DFT results

When hexagonal wurtzite Al0.75Sc0.25N with 2.08% anion-site P doping (stress-free, one quasi-random Al36Sc12PN47 cell, single domain) is calculated with LDA (remark: the same calculation in r2SCAN+rVV10 missed its lab check), the piezoelectric constant d33 is 17.8 pm/V, the piezoelectric constant d31 is -6.5 pm/V, the piezoelectric constant d15 is -2.7 pm/V and the piezoelectric constant d33,f of a clamped film (along c) is 10.48 pm/V.
When the aqueous cleavage of the Sn-O bond of Sn(CH3)(OH)2-OSn(OH)2CH3 (a cluster model of a tin-oxo resist) by water (helped by NH3) (3 further explicit waters, etchant at 1 mol/L, hydrolysis) is calculated with ωB97M-V/SMD//B3LYP-D4 (remark: this method missed its lab check; no saddle was found, so a constrained structure stands in for it; includes the metal's uptake of water; the metal may hold too few waters; forms with a further bridge, which can be much lower, were left out), the Gibbs energy of the transition state relative to the separated reactants (Sn-O breaks, 25 °C) is 8.2 kJ/mol.
We ran r²SCAN+rVV10 on the 180° DW on (11-20) in wurtzite-type ZnO (the armchair inversion boundary, at +1% biaxial strain across the polar axis) (remark: not checked against measurements) and found that its wall energy is 196.7 mJ/m², its barrier for the whole wall to move one step is 115.6 mJ/m², its field that removes the barrier for the whole wall to move at 0 K is 15 MV/cm and its change in polarization across the wall is 161.4 μC/cm².
We ran PBEsol on the α-MoO3(010)-supported Ir_3 cluster (bare support) (unreacted with the surface) (remark: the same calculation in r2SCAN+rVV10 missed its lab check) and found that its energy of the heaped or upright form less the flat-lying form is 1.12 eV.